Calculations on the reaction O-H* + SiMe2(C2H4CF3)(NMe2) → O-SiMe2(C2H4CF3)* + HNMe2 (SiMe2(C2H4CF3)(NMe2) = (dimethylamino)dimethyl(3,3,3-trifluoropropyl)silane) on amorphous HfO2 film surface with an areal OH density of 6.7/nm² (1.19 nm² cell, gas at 10 Pa) with transition-state theory on optB88-vdW//r²SCAN+rVV10 (remark: r2SCAN+rVV10 missed its lab check on sticking probabilities; a higher saddle may lie on the way; an upper limit; one patch of a glass that a learned potential made) yield a common logarithm of the net per-site reaction rate in s⁻¹ at 150 °C, competition from other reactions ignored of 0.7, a common logarithm of the net per-site reaction rate in s⁻¹ at 250 °C, competition from other reactions ignored of -0.1, a common logarithm of the net per-site reaction rate in s⁻¹ at 350 °C, competition from other reactions ignored of -0.7 and a common logarithm of the net per-site reaction rate in s⁻¹ at 450 °C, competition from other reactions ignored of -1.1.